MgNiP$_2$O$_7$ [P2$_1$, no. 4]; r2SCAN+U; shear modulus of elasticity: 46 GPa; elastic modulus: 113 GPa